First-principles data

Calculations on a Va_{Te}⁰ center (site 6 of 9) in ordered ZnS0.1Te0.9 (#1) (40-site supercell, all Δμ = 0 relative to the elemental phases) with HSE06 yield a defect formation energy of 3.22 eV.
With PBEsol, we obtain for a Va_{Zr}⁰ center (site 2 of 3) in zirconium tantalum carbide ZrTaC2 (#156) (36-site supercell, all Δμ = 0 relative to the elemental phases) a defect formation energy of 7.91 eV.
With r2SCAN, we obtain for a Va_{N}⁰ center (site 4 of 4) in Hf4NbCN4 (#8) (30-site supercell, all Δμ = 0 relative to the elemental phases) (remark: doubtful) a defect formation energy of 3.50 eV.
Calculations on a neutral Cu vacancy (site 2 of 2) in CaMg6Cu6 (C2/m) (26-atom cell, from the pure elements) with r2SCAN yield a defect formation energy of 1.23 eV.